1. HfTi4N5 [I4/m], (001) surface: r²SCAN work function φ 2.58 eV
2. silicon dicarbide (SiC2) [R-3m]: r²SCAN net magnetic moment μ 0.00 μB per atom
3. Ba4PbZr2PoO12 [R3]: r2SCANh enthalpy of formation -2.76 eV atom⁻¹
4. ordered Sn0.5Ge0.25Si0.25 [I-42d], temperature: 300, mass of: Si, mass: 72.6: Boltzmann equation in the hybrid HSE06, with Si's mass set to 72.6 average κ_L at 300 K (HSE06 BTE, one element's mass modified) 40.76 W/mK, lattice thermal conductivity along the most conductive direction at 300 K from the Boltzmann transport equation (HSE06, atomic mass of one element changed) 41.71 W/mK, smallest eigenvalue of κ_lat (HSE06, phonon BTE, T = 300 K, one element's mass altered) 38.86 W/mK, lattice thermal conductivity anisotropy ratio κ_max/κ_min at 300 K (BTE, HSE06, one element's mass changed) 1.07, directionally averaged lattice thermal conductivity of the isotopically pure crystal at 300 K from the Boltzmann transport equation using HSE06, with an altered atomic mass for one element 43.91 W/mK, mean frequency-normalised phonon broadening at 300 K from HSE06 Boltzmann transport with one element's atomic mass artificially changed 0.42 %
5. Ag2MgGeTe4 (01-15) [R-3m]: r2SCAN+rVV10 γ_surf 0.49 J/m^2
6. HgCd2S3 [I-4m2]: r2SCAN+rVV10 net magnetic moment μ 0.00 μB per atom
7. ZnGaGeN3 [C222]: r²SCAN modulus of rigidity (G) 107 GPa, E 270 GPa
8. Rb2Sn2Te3 (100) [I213]: r²SCAN γ_surf 0.23 J/m^2
9. lanthanum cobaltate (LaCoO3) [C2/c]: r2SCAN+U mass per unit volume 6.88 g/cm³, energy above the convex hull of competing phases 7 meV/atom [lab value: LaCoO3 (R-3c): density 7280 kg/m³ (298 K, theoretical density from lattice constants)]
10. Sc5SiTe5 [C2/m]: the Boltzmann equation for a metal (on r2SCAN's electron-phonon coupling, with PBEsol's spin-orbit correction) electronic mean free path ℓ at T = 300 K from r²SCAN, with any spin–orbit coupling correction included 10.0 nm, intrinsic (phonon-limited) resistivity ρ_e-ph at T = 300 K (r²SCAN plus SOC correction, if any) 38.49 μΩ·cm, r2SCAN square-wire resistivity ρ (w = 8 nm, T = 300 K, any SOC correction included) 55.7 μΩ·cm, Drude relaxation time at 300 K (r2SCAN, with any spin-orbit correction) 20.3 fs, ρ_max/ρ_min over directions (r2SCAN, SOC-corrected where applicable) 1.24, phonon-limited resistivity at 300 K along the most conductive direction (r2SCAN, with any spin-orbit correction) 34.52 μΩ·cm
11. beryllium polonide (BePo) [P63mc], temperature: 300: Boltzmann equation in r2SCAN mean κ_lat at T = 300 K obtained by solving the phonon Boltzmann equation with r2SCAN force constants 36.18 W/mK, lattice thermal conductivity along the least conductive direction at 300 K (BTE, r2SCAN) 35.10 W/mK, κ_L,max/κ_L,min at 300 K (r2SCAN, BTE) 1.05, mean relative spectral width of the phonon modes at 300 K from Boltzmann transport theory at the r²SCAN level 0.59 %, off-diagonal fraction κ_OD/κ_L at 300 K (BTE, r2SCAN) 0.08 %
12. Hf4Al4C5 [P-6m2]: r²SCAN net magnetic moment μ 0.00 μB per atom